First-principles data

* tetragonal Li2BeCl4 (I-42m): DFT-r2SCAN largest squared coupling factor of the longitudinal thickness mode 1.6 %, maximum longitudinal piezoelectric strain coefficient 7.1 pC/N, maximum longitudinal piezoelectric stress coefficient 0.15 C/m², highest e31,f of a substrate-clamped film 0.16 C/m², highest longitudinal piezoelectric g constant 174.0 mV m/N, (e31,f²/ε)_max 0.6 GPa